Calculations on a surface Ta atom (bonded to 3 N, and to O and Mo of the adsorbate; level with the adsorbate-free surface's top heavy atom; one of 2 alike) beside reacted MoO2Cl2 (split into ClMo (on Ta), 2 × O (on Ta) and Cl (on Ta)) on bare θ-TaN(0001), ending in Ta (coverage 1.12 × 10¹⁴ cm⁻²) with PBEsol ΔSCF on r²SCAN+rVV10 geometries (remark: its lab check passed, but had no case like this; the surface is metastable, as it has a lower form; other products may be lower) yield a ΔBE(Ta 4f7/2) vs. the substrate peak of -0.68 eV.